First-principles data

Within r2SCAN+U+rVV10, CuNbO3 (#12) is found to have a shear modulus of 27 GPa and a Young's modulus of 71 GPa.
Within r²SCAN, BaPd5P3 (Cmcm) is found to have a shear modulus of 44 GPa and a Young's modulus of 117 GPa.
Ba2CuScO4 (#123) was studied in r2SCAN+U+rVV10, where its shear modulus equals 38 GPa and its Young's modulus equals 100 GPa.
Sc3CrO6 (#148) was studied in r2SCAN+U, where its shear modulus equals 87 GPa and its Young's modulus equals 227 GPa.
Ba6Rh2Au (#162) was studied in r²SCAN, where its shear modulus equals 8 GPa and its Young's modulus equals 22 GPa.
Within r²SCAN, Ta7W5 (#65) is found to have a shear modulus of 79 GPa and a Young's modulus of 215 GPa.
Within r²SCAN, Cd4ZnO5 (#160) is found to have a shear modulus of 17 GPa and a Young's modulus of 49 GPa.
Within r²SCAN, Pd8Se (#139) is found to have a shear modulus of 22 GPa and a Young's modulus of 64 GPa.
Ag2Nb4O11 (#9) was studied in r²SCAN, where its shear modulus equals 38 GPa and its Young's modulus equals 106 GPa.
Within r2SCAN+rVV10, Ba2Cu6P5 (#139) is found to have a shear modulus of 41 GPa and a Young's modulus of 106 GPa.
Within r²SCAN, lithium scandate (#166) is found to have a shear modulus of 71 GPa and a Young's modulus of 177 GPa.
CrB (Cmcm) was studied in r²SCAN, where its shear modulus equals 239 GPa and its Young's modulus equals 560 GPa.
AuSb (#194) was studied in r²SCAN, where its shear modulus equals 18 GPa and its Young's modulus equals 51 GPa.
ScCrO4 (#35) was studied in r2SCAN+U, where its shear modulus equals 77 GPa and its Young's modulus equals 196 GPa.
Pt3Se4 (#166) was studied in r²SCAN, where its shear modulus equals 29 GPa and its Young's modulus equals 73 GPa.
ThPt2 (#139) was studied in r²SCAN, where its shear modulus equals 66 GPa and its Young's modulus equals 175 GPa.
pyrite-type MgSe2 was studied in r²SCAN, where its shear modulus equals 34 GPa and its Young's modulus equals 84 GPa.
ZrMn2 (#194) was studied in r²SCAN, where its shear modulus equals 80 GPa and its Young's modulus equals 182 GPa.
Measurements on Bi2O2Se (I4/mmm) find a Young's modulus of 59.9 GPa. Within r2SCAN+rVV10, bismuth oxyselenide (#139) is found to have a shear modulus of 33 GPa and a Young's modulus of 89 GPa.
Within r²SCAN, Dy2ZrN3 (#164) is found to have a shear modulus of 150 GPa and a Young's modulus of 362 GPa.
Within r²SCAN, AgIn3 (#166) is found to have a shear modulus of 14 GPa and a Young's modulus of 38 GPa.
Within r2SCAN+rVV10, Cu2ZnGeTeS3 (#1) is found to have a shear modulus of 34 GPa and a Young's modulus of 88 GPa.
Sc2CuS (#63) was studied in r²SCAN, where its shear modulus equals 51 GPa and its Young's modulus equals 130 GPa.
Within r²SCAN, ScHf4N4 (#87) is found to have a shear modulus of 139 GPa and a Young's modulus of 346 GPa.